Simulation summary

MgLa2Zn (P4/mmm)
functional: MACE-MPA-0 (machine-learned potential)
formation enthalpy: -0.22 eV/atom

WMoTe$_4$ (Cmm2), nanosheet, layer number N = 1
functional: rev-vdW-DF2
remark: doubtful: it includes the strain energy of another functional's geometry
formation enthalpy: 0.02 eV/atom

EuZn$_2$SiGe (Cmcm)
functional: GGA-PBEsol
formation enthalpy: -0.44 eV/atom

SnSO (Imma)
functional: r²SCAN
formation enthalpy: -1.04 eV/atom

Sc$_4$RhInGa$_2$ (R$\bar{3}$m)
functional: MACE-MPA-0 (machine-learned potential)
formation enthalpy: -0.64 eV/atom

Ba$_5$CaO$_6$ (C2/m)
functional: HSE06
remark: doubtful: two programs disagree under PBEsol
formation enthalpy: -2.63 eV/atom

MoNbSe$_4$ (Pmma)
functional: rev-vdW-DF2
remark: doubtful: it includes the strain energy of another functional's geometry
formation enthalpy: -0.75 eV/atom

GeSSe (Pmm2)
functional: optB88-vdW
remark: doubtful: it relaxed to a cell whose proportions differ from the given one's by over 8%
formation enthalpy: -0.30 eV/atom